Calculated properties

Task: estimate the DFT (PBEsol) result for an atomically thin sheet of H2CdO2 (isotropic in-plane strain of -2%).
Answer: E_vac − E_VBM 4.20 eV

Q: What does HSE06 hybrid DFT give for a sheet of MoS2?
A: The E_vac − E_VBM is 6.34 eV.

Task: estimate the r²SCAN+rVV10 result for an atomically thin sheet of GeSc2Se4 (isotropic in-plane strain of -0.75%) (remark: doubtful).
Answer: E_vac − E_VBM 5.33 eV

Q: What does DFT (PBE) give for an atomically thin sheet of In4Te2SeS (uniaxially strained by +1.5% along a shortest lattice vector, transverse dimensions unchanged) (remark: doubtful)?
A: The E_vac − E_VBM is 5.35 eV.

Q: What does DFT (PBEsol) give for an atomically thin sheet of PtZrSSe3 (isotropic in-plane strain of -1.5%) (remark: doubtful)?
A: The E_vac − E_VBM is 5.23 eV.

Task: estimate the HSE06@PBE result for an atomically thin sheet of GeS.
Answer: E_vac − E_VBM 4.81 eV

Task: estimate the PBE0@PBE result for an atomically thin sheet of WSSe (isotropic in-plane strain of +1.5%) (remark: doubtful).
Answer: E_vac − E_VBM 5.67 eV

Task: estimate the DFT (PBE) result for an atomically thin sheet of ordered In2S0.5Se2.5.
Answer: E_vac − E_VBM 6.21 eV

Q: What does PBE0@PBE give for an atomically thin sheet of GeSb2SeTe3 (uniaxial Δa/a0 = +1%, with a the shortest lattice vector) (remark: doubtful)?
A: The E_vac − E_VBM is 6.41 eV.

Task: estimate the optB88-vdW result for a sheet of WTe2.
Answer: E_vac − E_VBM 4.21 eV

Task: estimate the PBE+SOC result for an atomically thin sheet of ordered HfS1.5Se0.5.
Answer: E_vac − E_VBM 5.84 eV

Task: estimate the r2SCAN meta-GGA result for an atomically thin sheet of HfSnS4.
Answer: E_vac − E_VBM 6.93 eV

Task: estimate the DFT (PBEsol) result for an atomically thin sheet of ordered ZrSe1.5S0.5.
Answer: E_vac − E_VBM 5.67 eV

Task: estimate the DFT (PBEsol) result for a sheet of GaS.
Answer: E_vac − E_VBM 5.99 eV

Q: What does DFT (PBE) give for an atomically thin sheet of Sb2Te3 (isotropic in-plane strain of -3%)?
A: The E_vac − E_VBM is 4.79 eV.

Task: estimate the DFT-LDA result for an atomically thin sheet of Bi2Sb2Se3Te3 (remark: doubtful).
Answer: E_vac − E_VBM 5.79 eV

Q: What does DFT (PBE) give for a sheet of SnGe3Se4 (+1.6% biaxial strain in its plane) (remark: doubtful)?
A: The E_vac − E_VBM is 4.64 eV.

Task: estimate the DFT-LDA result for an atomically thin sheet of SnS2 (isotropic in-plane strain of +3%).
Answer: E_vac − E_VBM 7.10 eV

Q: What does DFT (PBEsol) give for an atomically thin sheet of WS2 (isotropic in-plane strain of -1%)?
A: The E_vac − E_VBM is 5.58 eV.

Task: estimate the HSE06 hybrid DFT result for an atomically thin sheet of MoO3.
Answer: E_vac − E_VBM 9.62 eV

Task: estimate the DFT (PBEsol) result for a sheet of CdBiS2Cl.
Answer: E_vac − E_VBM 5.91 eV

Task: estimate the DFT (PBE) result for an atomically thin sheet of PbSnNF (isotropic in-plane strain of -1.2%) (remark: doubtful).
Answer: E_vac − E_VBM 5.11 eV

Q: What does DFT (PBEsol) give for an atomically thin sheet of PbHgBr4?
A: The E_vac − E_VBM is 6.74 eV.

Task: estimate the HSE06@PBE result for an atomically thin sheet of ordered In0.5Ga0.5Se (isotropic in-plane strain of +2.4%) (remark: doubtful).
Answer: E_vac − E_VBM 6.33 eV